At the PBE+D3(BJ) level, Ga substituting for Si in willemite-II Si3N4 in I-43d (1 in 12) shows a calculated widest gap in the density of states around EF of 3.854 eV and a calculated ε(lowest unoccupied) − ε(highest occupied) of 0.000 eV. In the lab, undoped Si3N4 (amorphous) shows a band gap of 5.0 eV (stoichiometric).
According to PBE, As(C) (site 4 of 4) in ordered Sn0.25Si1.25Ge0.5C in P3m1, trigonal (substituted fraction x = 1/12) has a ΔE_sub of 0.22 eV.